First-principles data

[r2SCAN] Ac₃GaO₆ (P2₁/c, monoclinic): ΔEf = -3.11 eV per atom
[r2SCAN+rVV10] KNbCl6 (I-4): ΔEf = -1.78 eV per atom